Zn_Cu at the (211) twin boundary in θ-CuAl<sub>2</sub>, boundary loaded with 1.36 solute atoms per nm²
functional: r2SCAN meta-GGA
remark: may include another fault beside the boundary
d<sub>min</sub>(Zn-Cu): 2.37 Å
d<sub>min</sub>(Zn-Al): 2.61 Å
Bader charge of the Zn solute: -0.75 e
Δδ<sub>n</sub> (normal expansion, relative to clean GB): 0.02 Å